cerium magnesium aluminum carbide (CeMgAl4C4) [P-3m1] was studied in r2SCAN meta-GGA, where its net moment equals 0.0 μB per atom.
Within r2SCAN meta-GGA, Ir2VGa intermetallic [Fm-3m] is found to have a net moment of 0.0 μB per atom.
potassium molybdenum fluoride (KMoF4) [P2_1] was studied in r2SCAN meta-GGA, where its net moment equals 0.0 μB per atom.
lithium manganese fluoride (LiMn2F5) [I-42m] was studied in r2SCAN meta-GGA, where its net moment equals 0.0 μB per atom.
CrZnSbTe [P3m1] was studied in r2SCAN meta-GGA (remark: the magnetic order is undecided), where its net moment equals 0.8 μB per atom.
Within r2SCAN+U, LiNi2O2F [P4/nmm] is found to have a net moment of 0.0 μB per atom.
radium rhenium technetium oxide (Ra2ReTcO6) [Fm-3m] was studied in r2SCAN meta-GGA, where its net moment equals 0.0 μB per atom.
Within GGA-PBE, lanthanum palladium germanide (LaPdGe) [P6_3/mmc] is found to have a net moment of 0.0 μB per atom.